Simulation summary

Crystal, Space group, Case, Theory, Remark, Result, observed
spinel Lu₂CdSe₄, -, ε_biax = +1.5% in the (110) plane, DFT (PBE), -, "hole mass (harmonic mean over directions) 0.276 m_e; energy relative to the unstrained cell 3.758 meV/atom; mean in-plane stress, positive in tension 1.318 GPa", -
MoAsF, R3m, "+2.25% uniaxial strain along [1-100], other dimensions held", DFT-LDA, doubtful, hole mass (harmonic mean over directions) 1.660 m_e, -
normal spinel MnGa₂O₄, -, -, r2SCAN meta-GGA, doubtful, hole mass (harmonic mean over directions) 3.500 m_e, -
β-BiI, #12, +1.5% [100] uniaxial strain, r²SCAN+D3(BJ), doubtful, hole mass (harmonic mean over directions) 0.792 m_e, -
2H-CuGaO₂, #194, "(0001) plane strained biaxially by +3%, remaining dimensions unchanged", DFT (PBEsol), doubtful, hole mass (harmonic mean over directions) 3.594 m_e, -
Hf₂SiGeO₈, #44, -, DFT (PBEsol), -, hole mass (harmonic mean over directions) 1.705 m_e, -
GaSe, -, sheet, r2SCAN meta-GGA, doubtful, hole mass (harmonic mean over directions) 2.429 m_e, -
GePbC2, P-6m2, -, DFT-LDA, doubtful, hole mass (harmonic mean over directions) 0.818 m_e, -
GeSi₅C₅Sn, #146, ε_biax = -2% in the (0001) plane, DFT (PBE), -, "hole mass (harmonic mean over directions) 0.591 m_e; energy relative to the unstrained cell 14.80 meV/atom; mean in-plane stress, positive in tension -9.483 GPa", -
KBiCl₄, -, sheet, DFT (PBE), -, hole mass (harmonic mean over directions) 4.590 m_e, -
In2GaP3, Imm2, "+1.6% uniaxial strain along [010], other dimensions held", DFT (PBE), -, hole mass (harmonic mean over directions) 0.151 m_e, -
Li₂HfMoO₆, #146, -, DFT (PBEsol), doubtful, hole mass (harmonic mean over directions) 2.672 m_e, -
SnGeS₄, #164, -, r²SCAN+rVV10, -, hole mass (harmonic mean over directions) 0.869 m_e, -
Ge₄Se₃Te, #6, -, DFT-LDA, -, hole mass (harmonic mean over directions) 0.363 m_e, -
HfZrP₂I₂, -, sheet, DFT (PBE), -, hole mass (harmonic mean over directions) 0.343 m_e, -
moissanite-6H (SiC), -, "(0001) plane strained biaxially by +1.6%, remaining dimensions unchanged", mBJ, doubtful: the result may have an error that comes from the set-up or the analysis, hole mass (harmonic mean over directions) 0.601 m_e, "unstrained SiC (6H, P63mc): hole mass 1 m_e (single overall value)"
K₂TaNbO₆, #160, at 6 GPa, DFT (PBE), doubtful, hole mass (harmonic mean over directions) 1.490 m_e, -
GeSi₂N₄, #160, "ε = +2.4% along [11̄00], all other strain components zero", DFT (PBE), -, "hole mass (harmonic mean over directions) 0.849 m_e; uniaxial stress, positive in tension 13.27 GPa", -
SnSi₄Ge₅, #8, -, GFN1-xTB (tight binding), -, hole mass (harmonic mean over directions) 0.164 m_e, -
ScGaP₂O₈, #81, ε_biax = +1% in the (001) plane, DFT (PBEsol), doubtful, hole mass (harmonic mean over directions) 5.444 m_e, -
YZrNO2, Pmma, -, DFT (PBE), -, hole mass (harmonic mean over directions) 0.496 m_e, -
ScSbO₄, #65, +5.4% shear deformation between [001] and [010], DFT-LDA, -, hole mass (harmonic mean over directions) 1.682 m_e, -
wurtzite MgTe, -, ε_biax = +0.5% in the (0001) plane, DFT (PBEsol), -, hole mass (harmonic mean over directions) 0.439 m_e, -
Cd₂V₂O₇, #12, -, DFT (PBEsol), -, hole mass (harmonic mean over directions) 1.972 m_e, -